{"formula": "zinc blende Zn0.67Mg0.33O with Ga on 8.33% of the cation sites and compensating vacancies on 4.17% of the cation sites", "case": "stress-free, one quasi-random Zn26Mg16Ga4O48 cell", "xc": "r2SCAN+rVV10", "mean Bader charge of Zn [e]": 1.27, "mean Bader charge of Mg [e]": 1.73, "mean Bader charge of Ga [e]": 1.90, "mean Bader charge of O [e]": -1.42}